Crystal  Case  Functional  Remark  Smallest bonded Si–H distance [Å]  d_max(Si–H) [Å]  Minimum adsorbate–substrate bond length d(Si–O) [Å]  Maximum Si–O bond distance to the substrate [Å]  Perpendicular height above the outermost heavy atom of the adsorbate-free substrate [Å]
bare β-Ga2O3(010)  Si atom (in SiH2; bonded to 2 H, and to 2 O of the surface) of reacted SiH2Cl2 (split into SiH2 (on O) and 2 × Cl (on Ga)), coverage 0.73 per nm²  r2SCAN+rVV10  the surface is metastable, as it has a lower form; other products may be lower  1.46  1.48  1.66  1.70  1.1